Computed values

GaAlNP in R3m | TM | atomic volume: 15 Å³ per atom
Nb3Mo3AgAl in R3 | BEEF-vdW | density of states within about 0.2 eV of the Fermi energy: 1.117 states/eV per atom
CuIn2SbSe2 in I-4m2 | r2SCAN | D_calc: 5.671 g cm⁻³ | mean nearest-neighbour distance: 2.585 Å | lattice constant a: 4.353 Å | cell length c: 17.70 Å | average Sb-site bond length (4 nearest neighbors): 2.779 Å
Al3PAsSb in C2221 | BEEF-vdW | computed lowest direct bandgap: 1.427 eV
In2SeMoO8 in Cmmm | r2SCAN | atomic volume: 12 Å³ per atom
SrZn2GaSi in I4mm, +1.6% uniaxial strain along [100] | PBEsol | density of states within about 0.2 eV of the Fermi energy: 0.248 states/eV per atom | E_strain: 1.491 meV per atom | applied uniaxial stress (σ > 0 for tension): 1.650 GPa
K2InF5 in P4/mmm | PET-MAD-S 1.6 (machine-learned potential) (remark: without LO-TO splitting) | maximum zone-center phonon frequency (no LO-TO splitting): 591 cm^-1
Cs2AuAs in Cmcm | r²SCAN+rVV10 | atomic volume: 35 Å³ per atom
GaAl3N2P2 in P3m1 | PET-OMat-S (machine-learned potential) (remark: without LO-TO splitting) | maximum zone-center phonon frequency (no LO-TO splitting): 675 cm^-1
BaScAs in P4/nmm | HISS | density of states within about 0.4 eV of the Fermi energy: 0.465 states/eV per atom
HgZn4S5 in I-4m2 | PET-MAD-S 1.6+D3(BJ) (machine-learned potential) | elastic modulus C44: 32.95 GPa | isotropic Poisson ratio (VRH): 0.339 | polycrystalline longitudinal sound velocity: 4.633 km/s | isotropic aggregate VS: 2.286 km/s | ΘD (elastic): 279.5 K
roquesite (copper indium sulfide), +3% biaxial strain in the (001) plane | r²SCAN+D3(BJ) | computed lowest direct bandgap: 0.318 eV; vs expt.: unstrained CuInS2 (chalcopyrite, I-42d): band gap 1.53 eV (300 K)
RbNaSe in P4/nmm | MACE-MPA-0 (machine-learned potential) | lowest zone-center optical phonon frequency (negative if imaginary): 57.00 cm^-1
NbTaMo4 in Cmm2 | PET-OMAD-S (machine-learned potential) | atomic volume: 16 Å³ per atom
Tl2SBr2Cl4 in I4/mmm | LDA | formation energy per atom: -0.7 eV per atom
Pb2CdI6 in P-31m, -1.5% biaxial strain in the (0001) plane | HSE06+D3 | computed Eg: 3.2 eV